## OH-terminated amorphous Al₂O₃ (7.2 OH nm⁻²), tricarbonyl(trimethylenemethane)ruthenium adsorbed on a full inhibitor layer of (dimethylamino)trimethylsilane (bound by SiMe3(NMe2) + H* → SiC3H9* + C2H7N; 2.7 per nm²), 1.11 nm² surface unit cell
r²SCAN+rVV10 results
remark: one patch of a glass that a learned potential made; the slab has a lower form
shortest O–H distance between the molecule and the surface (O in the molecule, H in the surface): 1.97 Å
height of the precursor Ru atom above the topmost heavy atom of the undisturbed layer: 1.2 Å
total Bader charge of the adsorbed molecule: -0.01 e

## titanium nitride (No. 225), (110) equi-biaxial tensile straining with free Poisson relaxation perpendicular to the plane
DFT-PBEsol results
remark: past the first instability in r2SCAN
average biaxial true stress at 10% equibiaxial strain: 43.6 GPa
average biaxial true stress at 12% equibiaxial strain: 48.7 GPa
average biaxial true stress at 14% equibiaxial strain: 52.8 GPa
average biaxial true stress at 16% equibiaxial strain: 56.0 GPa
average biaxial true stress at 18% equibiaxial strain: 58.3 GPa
average biaxial true stress at 20% equibiaxial strain: 59.9 GPa

## Si₃N₄ on polar-face Al₀.₂₅Ga₀.₇₅N, N atom (bonded to 3 Si at 1.69 to 1.76 Å; 1.6 Å into the amorphous Si3N4 from the interface at the N face (000-1) of Al0.25Ga0.75N) in a stack
r²SCAN ΔSCF on HSE06 geometries results
remark: atoms' shifts narrowly missed their lab check; one small model of the interface; includes this model's interface dipole
ΔBE(N 1s) vs. the Al₀.₂₅Ga₀.₇₅N interior mean: 0.25 eV

## mono-H-terminated Si(111), one H per top-layer Si, etch step (*Si)3SiH + Br2(g) → (*Si)2SiHBr + *SiBr (Br2 breaking the Si-Si back bond), surface unit cell of 1.15 nm²
RPBE//r²SCAN+rVV10 results
remark: not checked against measurements
adsorption energy of the unreacted molecule (negative = exothermic): 0.10 eV

## amorphous SiO₂ (4.1 OH/nm²), etch step (*O)SiF3 + HF(g) → *OH + SiF4(g) (HF breaking the last Si-O back bond; once the site has reacted with 2 HF), starting geometry around one Si atom: Si-F bonds of 1.57, 1.57 and 1.57 Å, Si-O bond of 1.59 Å, in a cell of 1.45 nm²
ωB97M-V//r²SCAN+rVV10 with a CCSD(T) cluster correction results
remark: r2SCAN+rVV10 missed its lab check on barriers; one patch of a glass that a learned potential made; one site of one small amorphous model; the surface is metastable, as it has a lower form
activation barrier relative to the adsorbed state: 1.55 eV
E_TS − E_separated reactants: 0.85 eV
activation energy of the reverse reaction, measured from the adsorbed products: 1.13 eV

## substitutional F at the O site in amorphous InGaZnO₄ quenched at 270 K/ps, original O coordination: 1 Ga at 1.90 Å, 2 Zn at 1.98 and 2.05 Å, 1 In at 2.19 Å, electron chemical potential at the CBM, referred to half a molecule each of F₂ and O₂
DFT-r2SCAN results
remark: a learned potential made the glass; not checked against measurements; one site in one model; in a larger cell the conduction band may take its electrons; includes a lasting rearrangement of the glass
charged-state formation energy (q = -1): 0.68 eV

## trinickel aluminide (No. 221), Clᵢ, 1 bar Cl₂ atmosphere, in the absence of compound formation
r²SCAN+rVV10 on rescaled r²SCAN geometries results
remark: not checked against measurements; run without spin, though r2SCAN would give the crystal moments; the small cell strains the interstitial, raising its energy
log₁₀ c_eq (dissolved Cl atoms per host atom, T = 100 °C): -59.2
log₁₀ c_eq (dissolved Cl atoms per host atom, T = 400 °C): -34.8
log₁₀ c_eq (dissolved Cl atoms per host atom, T = 800 °C): -23.5

## amorphous GaZnO_x (Ga/Zn = 1/5), Ga atom (bonded to 4 O; 3.81 Å from the defect) at interstitial H (charge -1; as a hydroxyl; nearest metals Zn at 2.5 Å, Zn at 2.5 Å, Zn at 2.6 Å, Zn at 2.6 Å and Zn at 3.1 Å)
DFT-r2SCAN results
remark: such values missed their lab check; a learned potential made the glass; metals trap two of the electrons, and in HSE06 such forms are almost never as stable as charge +1; includes a lasting rearrangement of the glass
C_Q(⁷¹Ga): 12.7 MHz
asymmetry parameter of the nuclear quadrupole interaction: 0.70

## amorphous In-Ga-Zn-O (In:Ga:Zn = 2:1:3), O vacancy (charge +1; the missing O was bonded to 1 In and 2 Zn; nearest metals In at 1.4 Å, Zn at 2.5 Å, Zn at 2.8 Å, In at 3.0 Å and Zn at 3.2 Å)
LAK on r²SCAN geometries results
remark: not checked against measurements; a learned potential made the glass; this form is never the stable one in HSE06
In, Ga and H hyperfine-induced ESR width (SD of the full spectrum about its centre): 430.7 mT
overall ESR hyperfine broadening from In, Ga and H nuclei (standard deviation σ, single dominant nucleus excluded): 7.1 mT
spin-density participation ratio normalised to a cell of about 160 atoms: 0.038

## MoO₂Cl₂* dissociation to MoO₂Cl* + Cl* on CH₃/Mo(110) with 7.1 CH₃ species/nm², 1.12 nm² surface supercell
harmonic transition-state theory on optB88-vdW//rev-vdW-DF2 results
remark: the same calculation in rev-vdW-DF2 missed its lab check on clean surfaces' barriers; the layer rearranges into a higher form than its reference, and a lower one may exist; may be too fast, as any rise to the separated fragments isn't counted
log₁₀ of the forward rate constant k_f (s⁻¹) at 200 °C: 9.6
log₁₀ of the forward rate constant k_f (s⁻¹) at 300 °C: 10.1
log₁₀ of the forward rate constant k_f (s⁻¹) at 400 °C: 10.5
base-10 logarithm of the reaction probability per incident gas molecule at 300 °C, if not blocked by the layer: 0.0

## Re₂P (No. 62), r²SCAN geometry, b < a < c setting
LAK + Boltzmann transport with a constant mean free path results
remark: the same calculation in r2SCAN missed its lab check
ordinary low-field Hall coefficient R_H for B ∥ a at 295 K (negative for electrons): -1.52 ×10⁻¹⁰ m³/C
295 K ordinary Hall coeff. (low field, B along b, − for electrons, + for holes): -1.77 ×10⁻¹⁰ m³/C
ordinary Hall coefficient R_0 in the low-field limit (T = 295 K, H ∥ c, negative for electrons): 0.578 ×10⁻¹⁰ m³/C
orientation-averaged normal Hall coefficient at 295 K (low field, negative for n-type conduction): -0.903 ×10⁻¹⁰ m³/C

## 4H-SiC(0001), with one OH on each top Si atom, ordered monolayer of the silanetriol C8H20O3Si (O-H* + R-Si(OH)3 → O-Si(OH)2R* + H2O, R = octyl), 3.49 molecules per nm², 2 per cell
BEEF-vdW on rev-vdW-DF2 geometries results
remark: not checked against measurements; on the hexagonally stacked one of this polytype's two terraces; the silanes aren't cross-linked
energy change per molecule on reaction of the gas with the uncoated surface (negative if energy is released): -0.53 eV